Simulation summary

optB88-vdW//rev-vdW-DF2 gives the reaction H2* + F* → HF* + H* on Si/Ti-terminated C54-TiSi2(131) (axes a < b < c) (remark: the same calculation in rev-vdW-DF2 missed its lab check) a transition-state energy relative to the separately adsorbed reactants of 1.63 eV.
r2SCAN+rVV10//rev-vdW-DF2 predicts that the reaction CHCHC(CC)CHCHCC* + O* → CCHC(CC)CHCHCC* + OH* on Ru(0001) (remark: the same calculation in rev-vdW-DF2 missed its lab check) has a transition-state energy relative to the separately adsorbed reactants of 1.48 eV.
optB88-vdW//rev-vdW-DF2 predicts that the reaction CH2C* + O* → CHC* + OH* on Cu(111) (remark: the same calculation in rev-vdW-DF2 missed its lab check) has a transition-state energy relative to the separately adsorbed reactants of 0.79 eV.
rev-vdW-DF2 gives the reaction MoHCp(CO)3* + H* → MoH(CO)3* + CpH* on Mo(110) (remark: this method missed its lab check; only an estimate, as no saddle converged; further bonds break past the saddle) a transition-state energy relative to the separately adsorbed reactants of 3.35 eV.
optB88-vdW//rev-vdW-DF2 predicts that the reaction Ir(MeCp)(chd)* + O* → Ir(cyclo[CH2CHCHCHCHCH])(MeCp)* + OH* on Ir(111) precovered with 5.0 O per nm² (1.61 nm² cell, chd: 1,3-cyclohexadiene) (remark: the same calculation in rev-vdW-DF2 missed its lab check on clean surfaces' barriers) has a transition-state energy relative to the separately adsorbed reactants of 1.09 eV.
RPBE//rev-vdW-DF2 predicts that protonation of adsorbed acac by H2O* to form Hacac* and OH* on Rh(111) (Hacac: acetylacetone (enol), acac: acetylacetonate) (remark: the saddle is mainly another motion than the bond's breaking) has a transition-state energy relative to the separately adsorbed reactants of 0.45 eV.
RPBE//rev-vdW-DF2 predicts that the reaction Al(C2H5)3* + ScCp2Cl* → Al(C2H5)3Cl* + ScCp2* on Al/Sc-terminated Al3Sc(111) has a transition-state energy relative to the separately adsorbed reactants of 0.81 eV.
rev-vdW-DF2 gives the SiCH3* + H* -> CH4* + Si* step on the Ni(111) slab (remark: this method missed its lab check) a transition-state energy relative to the separately adsorbed reactants of 2.21 eV.
optB88-vdW//rev-vdW-DF2 gives the reaction of adsorbed H2 with adsorbed F to give adsorbed HF and adsorbed H on the Si-terminated (112) surface of tetragonal MoSi2 (remark: the same calculation in rev-vdW-DF2 missed its lab check) a transition-state energy relative to the separately adsorbed reactants of 1.75 eV.
r2SCAN+rVV10//rev-vdW-DF2 predicts that the surface step SiN(CH3)2* + H* → HN(CH3)2* + Si* over Si-terminated NbSi2(10-12) (remark: the same calculation in rev-vdW-DF2 missed its lab check; the saddle is only one stage's, and another may be higher; DFT didn't follow the whole path) has a transition-state energy relative to the separately adsorbed reactants of 1.46 eV.
rev-vdW-DF2 gives the reaction RuF* + H* → Ru* + HF* on Ru/Si-terminated CsCl-type RuSi(110) (remark: this method missed its lab check; the saddle is only one stage's, and another may be higher; DFT didn't follow the whole path) a transition-state energy relative to the separately adsorbed reactants of 1.03 eV.
r2SCAN+rVV10//rev-vdW-DF2 gives the reaction Ta((CH3)3CN)(N(CH3)2)3* + H* → Ta((CH3)3CN)(N(CH3)2)2* + HN(CH3)2* on Al-terminated Al3Ta(110) (remark: the same calculation in rev-vdW-DF2 missed its lab check) a transition-state energy relative to the separately adsorbed reactants of 1.23 eV.
rev-vdW-DF2 gives the reaction TiI4* + Al* → TiI3* + AlI* on Al-terminated γ-TiAl(110) (remark: this method missed its lab check; an adsorbed state has a lower form, perhaps behind a barrier; DFT didn't follow the whole path) a transition-state energy relative to the separately adsorbed reactants of 0.08 eV.
optB88-vdW//rev-vdW-DF2 predicts that the reaction TaCp(CO)4* + H* → Ta(CO)4* + CpH* on Si-terminated TaSi2(10-12) (remark: the same calculation in rev-vdW-DF2 missed its lab check; the surface itself rearranges; a lower path, on which other bonds change too, may exist; DFT didn't follow the whole path) has a transition-state energy relative to the separately adsorbed reactants of 1.57 eV.